## TiAu2Cu (110) in No. 123, d_slab = 8.4 Å
BEEF-vdW results
work function: 4.7 eV

## Ti4Fe in No. 87
HISS results
density of states within about 0.2 eV of the Fermi level: 0.844 states/eV per atom

## In2GaP2Sb in Cm
PBEsol results
bulk modulus: 60 GPa

## Ir8Cu (110) in No. 139, d_slab = 17.2 Å
r2SCAN results
work function: 5.6 eV